PBEsol ΔSCF on HSE06 geometries gives a Si atom (bonded to 3 Si at 2.37 to 2.53 Å; 2.0 Å from the defect's centre; 3.0 Å into the Si from the interface) at a Si vacancy (charge 0; 4.8 Å into the Si from the interface) in a stack of SiO2 on (110) silicon (remark: atoms' shifts narrowly missed their lab check; one small model of the interface; the frozen core made Si's shifts 12% too large in test molecules) a Si 2p binding energy shift with respect to the same atom without the defect of 0.13 eV, an initial-state Si 2p binding energy shift relative to the same atom in the defect-free structure of 0.56 eV and a Si 2p chemical shift due to final-state effects, relative to the same atom in the defect-free system of -0.43 eV.